Simulation summary

Formula  Space group  Method  Ratio of absorption cross-section to particle volume for a small sphere suspended in water at wavelengths of 400 to 700 nm [μm²/μm³]  Ratio of absorption cross-section to particle volume for a small sphere suspended in water at wavelengths of 700 to 1350 nm [μm²/μm³]
Ca₂Ni₃PdSb₄  P4̄m2  r2SCAN  24  7.3
La₂ZnAl  Pmm2  r2SCAN  14  3.7
Hf₆RuIn₂  P6̄2m  r2SCAN  15  5.9
Ti₂TaC₂  C2/c  r2SCAN  15  5.9